First-principles data

At the DFT (PBE) level, alpha-Al shows a density of states within about 0.2 eV of the Fermi level of 0.388 states/eV per atom and a mean Fermi velocity of 14.99 10⁵ m/s. At the r2SCAN+D3(BJ) level, LiPSe<sub>2</sub> [Cc] shows a shear modulus (Hill average) of 17.78 GPa, a Young's modulus (Hill average) of 43.58 GPa, a Poisson's ratio (Hill average) of 0.226, a longitudinal speed of sound in a polycrystal of 3.596 km/s and a transverse speed of sound in a polycrystal of 2.141 km/s. At the WC level, MnP-type FeAs [Pnma] ((010) in-plane biaxial strain of +1.2%) (remark: doubtful) shows a density of states within about 0.2 eV of the Fermi level of 0.259 states/eV per atom. According to DFT (PBEsol), Ca2AsCl [P3m1] (remark: without LO-TO splitting) has a top optical phonon of 250 cm⁻¹. At the MACE-MPA-0 (machine-learned potential) level, PtCu<sub>3</sub> [C2/m] shows a volume of 13 Å³ per atom. According to DFT (PBEsol), Hf<sub>3</sub>TiAl<sub>2</sub>C<sub>2</sub> [P-3m1] ((0001) in-plane biaxial strain of -0.75%) has a volume of 15 Å³ per atom. At the r2SCAN meta-GGA level, Hg<sub>3</sub>S<sub>2</sub>Te [P3m1] shows a lowest optical phonon at the zone centre (negative if imaginary) of 14.06 cm⁻¹. At the AM05 level, ZrMo<sub>3</sub>N<sub>4</sub> [P-3m1] (P3m1-ordered, unlike-pair fraction 12%) (remark: doubtful: it includes the strain energy of another functional's geometry) shows an energy relative to the P-3m1 order of 0.032 meV/atom. According to DFT (PBEsol), NaCl-type KBr has a mean electronic relative permittivity of 2.615, a long-wavelength refractive index (mean over directions) of 1.617 and a birefringence (extraordinary less ordinary index) of 0.000. As measured, KBr (Fm-3m) has an electronic permittivity of 2.33 (NaCl type) and a refractive index of 1.559 (NaCl type, at 589 nm, 291 K). According to DFT (PBEsol), Pd<sub>3</sub>As [I-4] (+2% (001) biaxial strain, out-of-plane dimension fixed) has a density of states within about 0.4 eV of the Fermi level of 0.447 states/eV per atom, an energy relative to the unstrained cell of 12.84 meV/atom and a mean in-plane stress, positive in tension of 6.551 GPa. At the PET-OMat-S (machine-learned potential) level, HfZrTa<sub>2</sub>Si<sub>4</sub> [Pm] shows a lowest optical phonon at the zone centre (negative if imaginary) of 112.1 cm⁻¹. At the DFT (PBE) level, Ag [Fm-3m] shows an elastic constant C44 of 41.55 GPa. When Ag (Fm-3m) is measured, the C44 is 46.1 GPa (fcc, 298 K). According to DFT-LDA, zinc-blende Si<sub>0.5</sub>Ge<sub>0.5</sub> (uniaxial strain ∥ [111]: -2%) (remark: doubtful: the k-points may have missed a band edge, or a crossing of bands) has a mean electron mass of 0.27 electron masses. At the DFT (PBE) level, FeCoMnNi [Pmmm] (cell parameters taken from FeCoPtNi) shows a net moment of 1.8 μB per atom. In experiments on unstrained FeCoMnNi (fcc, Fm-3m), the saturation moment per atom is 0.19 μB (as-cast, not at 0 K). According to optB88-vdW, RuCo<sub>2</sub>NiSi<sub>8</sub> [Cm] (pressure: 8 GPa) has a volume of 13 Å³ per atom. At the DFT (PBEsol) level, Ta2S5 [Pmmn] shows a mean electron mass of 0.77 electron masses. At the DFT-LDA level, ordered InP<sub>0.5</sub>As<sub>0.5</sub> [P-4m2] ((100) in-plane biaxial strain of +2%) shows a volume of 27 Å³ per atom. According to HSE06@PBE, nitratine (NaNO<sub>3</sub>) [R-3c] (pressure: 8 GPa) has a computed smallest direct gap of 5.604 eV. According to DFT (PBEsol), InGa<sub>3</sub>AlP<sub>5</sub> [R3m] ((0001) in-plane biaxial strain of +0.75%) (remark: doubtful) has a mean electronic relative permittivity of 10.33 and a long-wavelength refractive index (mean over directions) of 3.214. According to DFT-LDA, MoWN2 [P4/mmm] has a computed band gap of 0.0 eV. At the LDA (VWN) level, Al4PAs3 [Pmm2] shows a computed smallest direct gap of 1.319 eV. According to DFT (PBE), La2TiGaO6 [P4/mmm] has a net moment of 0.1 μB per atom. At the DFT (PBE) level, AlBN<sub>2</sub> [P-4m2] ((110) in-plane biaxial strain of +2%) shows a volume of 8 Å³ per atom. According to PW91, TlAlPAs [Pmm2] has a volume of 26 Å³ per atom.